Simulation summary

| Formula | Symmetry | System | Theory | Curie-Weiss temperature from HSE06 energy mapping [K] |
|---|---|---|---|---|
| magnesium vanadium oxide (Mg4VO5) | R-3m, no. 166 | transition: Néel | HSE06 fit to orders | -1665 |
| potassium sodium chromium hydride (K2NaCr3H12) | C2/c, no. 15 | transition: Néel | HSE06 fit to orders | -507 |